formula, space group, case, theory, remark, result
RhNaSe2, R3m, constrained to the AgRhSe2 lattice, LDA, -, calculated direct band gap 0.765 eV
Li2GaBTe4, I-4, -, PBEsol, -, mean atomic volume 26.1 Å3/atom
InTi2Hf, Pmmm, -, PET-MAD-S 1.6 (machine-learned potential), without LO-TO splitting, maximum zone-center phonon frequency (no LO-TO splitting) 216 1/cm
Na2RuO2Cl4, I4/mmm, -, LDA, -, CBM effective mass 1.57 m₀
MoTa2Zr, P4/mmm, -, r²SCAN, -, "in-plane ρ_0 × λ (⊥ c) 6.189 10⁻¹⁶ Ω m²; bulk resistivity × MFP, c direction 11.03 10⁻¹⁶ Ω m²"
V2S5 (vanadium pentasulfide), P21/m, ε_biax = -0.5% in the (001) plane, r²SCAN+rVV10, -, calculated electronic band gap 0.00 eV
Cu6AuGe, P-6m2, -, PBEsol, -, bulk modulus B 159 GPa
Ca4AsS2Cl, I4/mmm, -, vdW-DF, -, mean atomic volume 25.7 Å3/atom
CuScS2, R-3m, -, r²SCAN, -, ΔE_f -1.43 eV per atom
LiCa2AsO, P4/mmm, -, PBEsol, -, Debye temperature from elastic constants 506.9 K
Mn2As, P4/nmm, +3% uniaxial strain along [100], r²SCAN, -, lowest zone-centre optic mode frequency (negative when imaginary) 88.94 1/cm
VZn2O4, Fd-3m, -, HSE06, -, net magnetization 0.14 μ_B/atom
AgPtW, P4/nmm, "+2.4% biaxial strain parallel to (001), zero out-of-plane strain", HSE06, -, calculated electronic band gap 0.00 eV
CuAs, P-3m1, -, rMS-RPBEl, -, N(E) within ~0.2 eV of E_F 0.390 states/eV per atom; average Fermi velocity 7.255 10⁵ m/s
In2Al5P3As4, R3m, -, LDA, -, hole conductivity effective mass (directional harmonic mean) 0.232 m₀
MoSi2-type PdZr2, -, under +3% shear between [110] and [001], r²SCAN+SOC, -, N(E) within ~0.2 eV of E_F 0.642 states/eV per atom; average Fermi velocity 4.494 10⁵ m/s; elastic strain energy 3.379 meV per atom; shearing stress 1.835 GPa